Simulation summary

At the rev-vdW-DF2 level, the band of the Si-O stretch of OH bonded to Si (mixed with the bend of OH bonded to Si; motion of the slab's own bonds; 10 modes per cell) at the reacting site before the step O-H* + HfCp2Cl2 → O-Hf(C5H5)2Cl* + HCl on (101) surface of α-cristobalite SiO₂ with 4.9 Q³ silanols/nm² (1.6 nm² cell) shows an average length of the stretching bonds of 1.645 Å.